Computed values

Q: What does r2SCAN give for the (101) facet of RuCu$_{2}$Zn$_{5}$ (I4/mmm, no. 139)?
A: The surface energy is 1.35 J/m².

Q: What does r2SCAN give for the (010) surface of CsOsO3N (Pnma)?
A: The surface energy is 0.15 J/m².

Task: estimate the r2SCAN result for the (110) facet of Nb$_{5}$ZnSb$_{2}$ (I4/mcm, no. 140).
Answer: surface energy 1.66 J/m²

Task: estimate the r2SCAN result for the (110) surface of ZrTaCo4 (F-43m).
Answer: surface energy 2.57 J/m²